Calculated properties

formula; case; theory; remark; adlayer thickness from the outermost atom of the uncoated surface to that of the adsorbates, disregarding hydrogen [Å]
bare Ta(110); ordered monolayer of the thiol C4H10S (R-SH → RS* + ½ H2, R = butyl), 5.21 molecules per nm², 2 per cell; rev-vdW-DF2; this kind of calculation missed its lab check; 6.4
bare anatase TiO2(101); ordered monolayer of the phosphonic acid C8H19O3P (R-PO(OH)2 → RPO3H* + H*, R = octyl, H* on a surface anion), 5.17 molecules per nm², 2 per cell; rev-vdW-DF2; "this kind of calculation missed its lab check; protons moved, so the layer isn't quite the equation's product"; 12.2
bare Pt(111) surface; ordered monolayer of the thiol C8H18S (R-SH → RS* + ½ H2, R = octyl), molecular coverage 5 nm⁻², 1 per periodic cell; rev-vdW-DF2; this kind of calculation missed its lab check; 10.9
bare Cu(100) surface; ordered monolayer of the phosphonic acid C10H6F17O3P (R-PO(OH)2 → RPO3* + H2, R = 1H,1H,2H,2H-perfluorodecyl), molecular coverage 2.25 nm⁻², 1 per periodic cell; rev-vdW-DF2; this kind of calculation missed its lab check; 11.4
bare Mo(110) surface; ordered monolayer of the sulfonic acid C8H18O3S (R-SO3H → RSO3* + ½ H2, R = octyl), molecular coverage 4.09 nm⁻², 2 per periodic cell; rev-vdW-DF2; this kind of calculation missed its lab check; 10.9
pristine (111) face of Cu2O; ordered monolayer of the carboxylic acid C7H5F9O2 (R-COOH → RCOO* + H*, R = 1H,1H,2H,2H-perfluorohexyl, H* on a surface anion), molecular coverage 3.23 nm⁻², 1 per periodic cell; rev-vdW-DF2; "this kind of calculation missed its lab check; a non-stoichiometric surface may be more stable; protons moved, so the layer isn't quite the equation's product; includes a rearrangement of the surface"; 9.2
bare monoclinic WO3(001) substrate; ordered monolayer of the carboxylic acid C13H10O2 (R-COOH → RCOO* + H*, R = biphenyl-4-yl, H* on a surface anion), molecular coverage 3.69 nm⁻², 2 per periodic cell; rev-vdW-DF2; "this kind of calculation missed its lab check; protons moved, so the layer isn't quite the equation's product"; 7.5
bare (0001) surface of α-Al2O3; ordered monolayer of the phosphonic acid C12H24F3O3P (R-PO(OH)2 → RPO3H* + H*, R = 12,12,12-trifluorododecyl, H* on a surface anion), molecular coverage 3.83 nm⁻², 3 per periodic cell; rev-vdW-DF2; "this kind of calculation missed its lab check; includes a rearrangement of the surface"; 15.3
bare wurtzite ZnO(10-10); ordered monolayer of the phosphonic acid C18H39O3P (R-PO(OH)2 → RPO3H* + H*, R = octadecyl, H* on a surface anion), molecular coverage 2.98 nm⁻², 1 per periodic cell; rev-vdW-DF2; this kind of calculation missed its lab check; 15.1
bare Co(0001); ordered monolayer of the thiol C2H6S (R-SH → RS* + ½ H2, R = ethyl), 4.76 molecules per nm², 1 per cell; rev-vdW-DF2; this kind of calculation missed its lab check; 3.5
pristine (100) face of TiN; ordered monolayer of the phosphonic acid C10H6F17O3P (R-PO(OH)2 → RPO3* + H2, R = 1H,1H,2H,2H-perfluorodecyl), molecular coverage 3.2 nm⁻², 2 per periodic cell; rev-vdW-DF2; this kind of calculation missed its lab check; 14.9
β-Si3N4(0001) substrate with 6.0 OH sites/nm² and 6.0 NH sites/nm²; ordered monolayer of the aminosilane C12H29NSi (O-H* + R-SiMe2(NMe2) → O-SiMe2R* + HNMe2, R = octyl), molecular coverage 2 nm⁻², 1 per periodic cell; rev-vdW-DF2; this kind of calculation missed its lab check; 6.3
bare Au(111) surface; ordered monolayer of the thiol C10H5F17S (R-SH → RS* + ½ H2, R = 1H,1H,2H,2H-perfluorodecyl), molecular coverage 2.29 nm⁻², 1 per periodic cell; rev-vdW-DF2; "this kind of calculation missed its lab check; without the metal adatoms that real thiolates bind; without the herringbone reconstruction"; 9.9
bare Ru(0001) surface; ordered monolayer of the thiol C11H24OS (R-SH → RS* + ½ H2, R = 11-hydroxyundecyl), molecular coverage 4.54 nm⁻², 2 per periodic cell; rev-vdW-DF2; this kind of calculation missed its lab check; 13.8
4H-SiC(0001), with one OH on each top Si atom; ordered monolayer of the silanetriol C18H40O3Si (O-H* + R-Si(OH)3 → O-Si(OH)2R* + H2O, R = octadecyl), molecular coverage 3.49 nm⁻², 2 per periodic cell; rev-vdW-DF2; "this kind of calculation missed its lab check; on the hexagonally stacked one of this polytype's two terraces; the silanes aren't cross-linked; a proton has passed between the heads, so the equation gives their average form"; 15.9
bare W(110); ordered monolayer of the phosphonic acid C18H39O3P (R-PO(OH)2 → RPO3* + H2, R = octadecyl), 4.72 molecules per nm², 1 per cell; rev-vdW-DF2; this kind of calculation missed its lab check; 22.1
α-cristobalite SiO2(101) (4.9 single silanols/nm²); ordered monolayer of the aminosilane C10H17NSi (O-H* + R-SiMe2(NMe2) → O-SiMe2R* + HNMe2, R = phenyl), molecular coverage 2.45 nm⁻², 2 per periodic cell; rev-vdW-DF2; this kind of calculation missed its lab check; 4.8
bare Rh(111); ordered monolayer of the thiol C12H26S (R-SH → RS* + ½ H2, R = dodecyl), 4.02 molecules per nm², 1 per cell; rev-vdW-DF2; this kind of calculation missed its lab check; 12.5